We ran r2SCAN+rVV10 on an N atom (in H8NSi3; bonded to 3 Si, and to Al of the surface) of reacted trisilylamine (split into H8NSi3 (on Al and O) and H (on Al)) on bare (0001) surface of α-Al₂O₃ (coverage 0.73 per nm²) (remark: other products may be lower) and found that its d_min(N–Si) is 1.77 angstrom, its maximum N–Si bond length is 2.04 angstrom, its N–Al bond length to the surface is 1.91 angstrom and its vertical position with respect to the top non-H surface atom prior to adsorption is 2.1 angstrom. When a surface N atom (bonded to 3 Si, and to Hf of the adsorbate; 0.3 Å below the adsorbate-free surface's top heavy atom) beside reacted HfCl4 (split into Cl2Hf (on N and Si) and 2 × Cl (on Si)) on bare (101̄0) face of beta-Si₃N₄ (coverage 0.76 per nm²) is calculated with r2SCAN+rVV10 (remark: other products may be lower), the d_min(N–Si) is 1.74 angstrom, the maximum N–Si bond length is 1.79 angstrom and the surface–adsorbate N–Hf bond length is 2.35 angstrom. When an N atom (in H8NSi3; bonded to 3 Si) of reacted trisilylamine (split into H8NSi3 (on Ge) and H (on Ge)) on clean Ge(100)-p(2×2) surface with asymmetric dimers (coverage 0.78 per nm²) is calculated with r2SCAN+rVV10 (remark: other products may be lower), the d_min(N–Si) is 1.72 angstrom, the maximum N–Si bond length is 1.76 angstrom and the vertical position with respect to the top non-H surface atom prior to adsorption is 1.8 angstrom.